SCAN predicts that Ta2Nb3HfC6 in P3m1 (on the lattice of Ta2Nb3VC6) has a density of states within about 0.4 eV of the Fermi energy of 0.296 states/eV per atom.